First-principles data

When NaIF6 (R-3m, no. 166) is calculated with HSE06 (remark: doubtful), the mean electron mass is 2.59 m_e.

We ran HSE06 on Ba2GeTe3 (P-3m1, no. 164) and found that its bulk modulus is 36 GPa.

We ran GGA-PBEsol on AgIn2H7 (R-3m) and found that its energy of formation is 0.5 eV/atom.

When AlGaIr4Fe2 (P4/mmm, no. 123) is calculated with GGA-PBEsol, the theoretical band gap is 0.0 eV.